Calculated properties

With PBEsol on HSE06 geometries, we obtain for Br on O's site in bixbyite In2O3 (Ia-3) (charge +2, spin 1/2, about C1 symmetry, nucleus: Br with 1 O at 2.36 Å and 4 In at 2.48 to 2.97 Å, part of the defect, 2.36 Å from the atom with the most spin) a quadrupole coupling eQVzz/h of ⁷⁹Br of 191 MHz and a net spin on the atom (in its Voronoi cell) of 0.226 electrons.